LaAgZnAs2 in P3m1 / r²SCAN / formation energy: -0.82 eV/atom